Calculated properties

Task: estimate the hybrid DFT (HSE06) result for Mg2BaPNO8 (space group P3, trigonal) (remark: doubtful: the cell and its end members may not have kept one structure).
Answer: energy of mixing ΔE_mix (reference states: BaMg2P2O8 and BaMg2N2O8, both in space group P-3) 18.42 meV atom⁻¹